Calculated properties

Task: estimate the r2SCAN result for Br3CsI3KS (R3m) (remark: doubtful: it includes the strain energy of another functional's geometry).
Answer: ΔH_mix relative to K2SBr3I3 (R3m) and Cs2SBr3I3 (R3m) 2.498 meV/atom